At the r²SCAN+rVV10 level, Si₁₄Bi₁₅Se₆ (Cm) (NSP calculation) shows a density of 6.49 g/cc, a cohesive energy of the solid of 3.55 eV per atom and a N(E_F) of 0.077 per eV per atom.
At the r2SCAN level, YSc₂Ge (P4₂/n) shows a density of 4.37 g/cc, an E_compound − E_competing phases of 73 meV atom⁻¹, a cohesive energy of the solid of 4.58 eV per atom and a N(E_F) of 0.81 per eV per atom.
According to r2SCAN, CaHf₅Sn₃ (I4/mmm) (NSP calculation) has a density of 9.93 g/cc, a cohesive energy of the solid of 5.19 eV per atom and a N(E_F) of 1.06 per eV per atom.
At the r²SCAN+rVV10 level, ZnSnWSe5 (P-1) shows a density of 6.65 g/cc, an E_compound − E_competing phases of 38 meV atom⁻¹, a cohesive energy of the solid of 3.95 eV per atom and a N(E_F) of 0.03 per eV per atom.
According to r2SCAN, Mn₂CoSi (P4/nmm) has a density of 6.81 g/cc, an E_compound − E_competing phases of 45 meV atom⁻¹, a cohesive energy of the solid of 4.29 eV per atom and a N(E_F) of 0.45 per eV per atom.
At the r²SCAN+rVV10 level, Sc₂GeSe₅ (C2/m) shows a density of 4.67 g/cc, an E_compound − E_competing phases of 32 meV atom⁻¹ and a cohesive energy of the solid of 4.57 eV per atom.
According to r²SCAN+rVV10, MoMn₃AlAs₄ (Cm) has a density of 6.17 g/cc, an E_compound − E_competing phases of 141 meV atom⁻¹, a cohesive energy of the solid of 3.91 eV per atom and a N(E_F) of 0.35 per eV per atom.
According to r²SCAN+U, NaFeGa₄O₈ (Pm) has a density of 5.41 g/cc and an E_compound − E_competing phases of 17 meV atom⁻¹.
At the r2SCAN level, Co₂GaB (Amm2) shows a density of 8.20 g/cc, an E_compound − E_competing phases of 156 meV atom⁻¹, a cohesive energy of the solid of 4.70 eV per atom and a N(E_F) of 0.32 per eV per atom.
At the r2SCAN level, ZrCo₃Ge₃ (C2/m) shows a density of 8.49 g/cc, an E_compound − E_competing phases of 80 meV atom⁻¹, a cohesive energy of the solid of 4.78 eV per atom and a N(E_F) of 0.48 per eV per atom.
According to r²SCAN+rVV10, Ti(CO₃)₂ (I4̄2d) has a density of 2.61 g/cc, an E_compound − E_competing phases of 144 meV atom⁻¹ and a cohesive energy of the solid of 6.06 eV per atom.
According to r²SCAN+U, α-PbO2-type GeO₂ has a density of 6.35 g/cc. In the lab, GeO2 (phase not stated) shows a density of 4.25 g/cm³.